First-principles data

Task: estimate the r2SCAN result for the Σ25 (430)[001] symmetric tilt grain boundary in rock-salt MgO (remark: from thin grains and few k-points, so it can be tenths of an eV off; the two grains' band edges are offset, which narrows the gap; may depend on the cell's size).
Answer: highest occupied state energy referenced to the bulk valence-band maximum 0.72 eV and lowest unoccupied level with respect to the bulk conduction band bottom -0.55 eV

Task: estimate the PBEsol result for the Σ25 (430)[001] symmetric tilt grain boundary in diamond-cubic C (remark: from thin grains and few k-points, so it can be tenths of an eV off).
Answer: highest occupied state energy referenced to the bulk valence-band maximum 0.05 eV and lowest unoccupied level with respect to the bulk conduction band bottom -0.94 eV

Task: estimate the r2SCAN result for the Σ25 (430)[001] symmetric tilt grain boundary in diamond-cubic Si (remark: from thin grains and few k-points, so it can be tenths of an eV off; may depend on the cell's size).
Answer: highest occupied state energy referenced to the bulk valence-band maximum 0.12 eV and lowest unoccupied level with respect to the bulk conduction band bottom 0.06 eV

Q: What does r2SCAN give for monoclinic ZrO₂ with a (-121) twin boundary (remark: from thin grains and few k-points, so it can be tenths of an eV off; the two grains' band edges are offset, which narrows the gap; a lower structure may exist)?
A: The highest occupied state energy referenced to the bulk valence-band maximum is 0.02 eV and the lowest unoccupied level with respect to the bulk conduction band bottom is 0.13 eV.

Task: estimate the PBEsol result for the (321) twin boundary in rutile TiO2 (remark: from thin grains and few k-points, so it can be tenths of an eV off; may depend on the cell's size; a lower structure may exist; the boundary is a wide layer).
Answer: highest occupied state energy referenced to the bulk valence-band maximum -0.18 eV and lowest unoccupied level with respect to the bulk conduction band bottom 0.09 eV

Q: What does r2SCAN give for an asymmetric Σ3 (11-1)/(-1-15) [1-10] tilt boundary in diamond-cubic germanium (remark: from thin grains and few k-points, so it can be tenths of an eV off; may depend on the cell's size)?
A: The highest occupied state energy referenced to the bulk valence-band maximum is -0.17 eV and the lowest unoccupied level with respect to the bulk conduction band bottom is -0.01 eV.

Q: What does r2SCAN give for monoclinic HfO₂ with a (201) twin boundary (remark: from thin grains and few k-points, so it can be tenths of an eV off; the two grains' band edges are offset, which narrows the gap)?
A: The highest occupied state energy referenced to the bulk valence-band maximum is -0.02 eV and the lowest unoccupied level with respect to the bulk conduction band bottom is 0.18 eV.